DFT results

Y3MnGaS7 in P6_3, No. 173
functional: r2SCAN meta-GGA
NN Ga–S separation: 2.25 Å
NN Mn–S separation: 2.50 Å
NN Y–S separation: 2.76 Å

RbNiRhS3 in P2_1/m, No. 11
functional: r2SCAN meta-GGA
remark: With all its spins parallel, the crystal lies 48 meV per spin above this order in r2SCAN, which is far less than in the model. So its spins don't follow the model, and none of these values can be relied on
mean Ni spin magnetic moment including the spin polarization it induces: 1.26 μ_B

Na2BaTi2Si4O14 in Ima2, No. 46
functional: r2SCAN meta-GGA
c-axis hole effective mass: 1.5 mₑ
hole effective mass along the a axis: 1.9 mₑ
hole effective mass along b: 9.6 mₑ

Zr2TlC in P63/mmc
functional: r2SCAN meta-GGA
zirconium 4d occupation number per atom: 2.9
thallium 6s occupation number per atom: 1.4
normalized first moment of the occupied Tl 6s projected density of states about EF: -6.38 eV
thallium 6p occupation number per atom: 2.2
normalized first moment of the occupied Tl 6p projected density of states about EF: -2.11 eV
carbon 2p occupation number per atom: 3.3

K3Ce3PuS8 in R-3m, No. 166
functional: r2SCAN+rVV10
density of states at the Fermi level with spin-orbit coupling: 0.88 per eV per atom

Ca2ZnIn in Fm-3m, No. 225
functional: r2SCAN meta-GGA
ΔEf: -0.41 eV atom⁻¹

Rb4K3LiBr8 in R-3m, No. 166
functional: HSE06 hybrid DFT
bandgap calculated with spin–orbit coupling (SOC): 5.27 eV

La2Ni4AgGe3 in P-4m2, No. 115
functional: r2SCAN meta-GGA
lanthanum electric field gradient (Vzz): -4.18 ×10²¹ V/m²
asymmetry parameter of the electric field gradient at La: 0.52
absolute value of the nuclear quadrupole coupling constant of lanthanum: 20.8 MHz
highest-frequency La NQR line: 4.34 MHz
silver electric field gradient (Vzz): 7.93 ×10²¹ V/m²
asymmetry parameter of the electric field gradient at Ag: 0.00

NiTeSe in P3m1, No. 156
functional: r2SCAN+rVV10
selenium 4p occupation number per atom: 4.5
normalized first moment of the occupied Se 4p projected density of states about EF: -3.74 eV

Cu6Zn5 in Immm, No. 71
functional: r2SCAN meta-GGA
L*: 87
CIELAB red-green coordinate a*: 4
CIELAB yellow-blue coordinate b*: 15
C* value in CIELAB color space: 16

α-Mg2V2O7 in P21/c
functional: r2SCAN meta-GGA
electron density-of-states effective mass: 20 mₑ
300 K effective density of conduction-band states NC: 2.2e+21 cm⁻³
energy separation to the next conduction band: 0.00 eV
mh: 6.6 mₑ
hole density-of-states effective mass: 7.8 mₑ
valence-band effective DOS at room temperature: 5.5e+20 cm⁻³

Cs3FeO4 in Imm2, No. 44
functional: r2SCAN+U
NN Fe–O separation: 1.70 Å
NN Cs–O separation: 2.74 Å

K2Mg2SeS2 in C2/m
functional: r2SCAN+rVV10
potassium 3p occupation number per atom: 6.0
band center ε_3p − E_VBM of occupied K states: -13.83 eV
selenium 4p occupation number per atom: 5.5
band center ε_4p − E_VBM of occupied Se states: -1.49 eV
sulfur 3p occupation number per atom: 5.4
band center ε_3p − E_VBM of occupied S states: -2.46 eV

SnMo6Se8 in R-3
functional: HSE06 hybrid DFT
calculated band gap: 0.00 eV
lab value: band gap = 0 eV (PbMo6S8 type, a metal, no gap)

CsCuO2 in Cmcm, No. 63
functional: r2SCAN + spin-orbit coupling
hole-band spin splitting: 0.00 meV
coefficient α of the SOC-induced valence-band spin splitting: 0.00 eV Å
conduction band spin-splitting energy: 0.00 meV
conduction-band spin-splitting coefficient α: 0.00 eV Å

Tl3PaGe2Te6 in C2/m, No. 12
functional: r2SCAN + spin-orbit coupling
hole-band spin splitting: 0.00 meV
coefficient α of the SOC-induced valence-band spin splitting: 0.00 eV Å
conduction band spin-splitting energy: 0.00 meV
conduction-band spin-splitting coefficient α: 0.00 eV Å

Ca2Ga in Pnma
functional: r2SCAN meta-GGA
mean atoms-in-molecules (AIM) charge on Ca: 1.25 e
mean atoms-in-molecules (AIM) charge on Ga: -2.49 e

K2U2TiSe6 in C2/m
functional: r2SCAN+rVV10
normalized first moment of the occupied Ti 3d projected density of states about EF: -2.12 eV
selenium 4p occupation number per atom: 4.6
normalized first moment of the occupied Se 4p projected density of states about EF: -3.19 eV

Ca3Pd2P3 in Cmcm, No. 63
functional: r2SCAN meta-GGA
ħω_p: 2.67 eV
√⟨v_F²⟩: 4.25 ×10⁵ m/s
ρ0λ product: 32.9 ×10⁻¹⁶ Ω m²
minimum plasma frequency: 1.66 eV
maximum plasma frequency: 3.84 eV
ρλ product along the best axis: 17.7 ×10⁻¹⁶ Ω m²

PdCr2Te4 in Fd-3m, No. 227
functional: r2SCAN+rVV10
normalized volume derivative of the magnetic moment, (V/M)(dM/dV): 0.65
bulk modulus (K): 68.1 GPa

MgPdIn5 in P4/mmm
functional: r2SCAN meta-GGA
maximum ρλ over the transport axes: 12.5 ×10⁻¹⁶ Ω m²

CaPd2Zn2 in I4/mmm, No. 139
functional: r2SCAN meta-GGA
optical dielectric constant (real part, 633 nm): -13
ε2 at 633 nm: 11

RbCrVI6 in P312, No. 149
functional: r2SCAN+U+rVV10
abs(m_spin) on Cr (SOC): 3.25 μ_B
abs(m_spin) on V (SOC): 2.66 μ_B
net spin moment μS from a spin-orbit calculation: 6.02 μB per formula unit

TaMnCo4 in F-43m, No. 216
functional: r2SCAN meta-GGA
interband part of Im ε(ω) at a photon energy of 0.5 eV: 76
interband part of Im ε(ω) at a photon energy of 0.75 eV: 77
interband part of Im ε(ω) at a photon energy of 1 eV: 57
interband part of Im ε(ω) at a photon energy of 1.25 eV: 42
interband part of Im ε(ω) at a photon energy of 1.5 eV: 29
interband part of Im ε(ω) at a photon energy of 2 eV: 28

Ti4GaC2P in P-6m2
functional: r2SCAN meta-GGA
NN Ti–C separation: 2.12 Å
NN Ti–P separation: 2.50 Å
NN Ti–Ga separation: 2.82 Å

HgVCl3 in P-1, No. 2
functional: r2SCAN+U+rVV10
density of states at the Fermi level with spin-orbit coupling: 0.40 per eV per atom

SnBr4 in P2_1/c, No. 14
functional: r2SCAN+rVV10
incompressibility: 8 GPa

Zr5Ti7O24 in Pc, No. 7
functional: r2SCAN meta-GGA
electron effective mass: 12.00 mₑ

FeSO4·2H2O in Pccn, No. 56
functional: r2SCAN+U
NN H–O separation: 0.96 Å
NN S–O separation: 1.47 Å
NN Fe–O separation: 2.06 Å

Sc4CuC2 in Cmcm, No. 63
functional: r2SCAN meta-GGA
g(EF): 0.48 per eV per atom

ZrZnGe in P4/nmm, No. 129
functional: r2SCAN meta-GGA
interband part of Im ε(ω) at a photon energy of 0.5 eV: 47
interband part of Im ε(ω) at a photon energy of 0.75 eV: 41
interband part of Im ε(ω) at a photon energy of 1 eV: 31
interband part of Im ε(ω) at a photon energy of 1.25 eV: 25
interband part of Im ε(ω) at a photon energy of 1.5 eV: 22
interband part of Im ε(ω) at a photon energy of 2 eV: 18

Pd7Cu in Fm-3m, No. 225
functional: r2SCAN meta-GGA
optical dielectric constant (real part, 633 nm): -16
ε2 at 633 nm: 18